At the hybrid DFT (HSE06) level, the nitrogen-on-oxygen substitutional defect in InGaZnO4 (amorphous, low density, 4.75 g/cm³) (threefold O site in the pristine host, with Zn at 2.06 Å and In at 2.07 and 2.09 Å) (remark: a learned potential made the glass; not checked against measurements, and a related check on crystals missed; one site in one model) shows a transition level above valence band (+1/-1) of 1.38 eV.
According to hybrid DFT (HSE06), the Hf_Si–V_O pair in quartz (SiO2) in P3_221 (charge +1, spin 1/2, about C1 symmetry, nucleus: Hf with 3 O at 1.88 Å, part of the defect, 3.02 Å from the atom with the most spin) (remark: this charge is never the stable one; the isotropic part lacks core polarization) has an isotropic ¹⁷⁷Hf hyperfine coupling a of 381 MHz and an axial ¹⁷⁷Hf hyperfine coupling b (A∥ = a + 2b) of 25.8 MHz.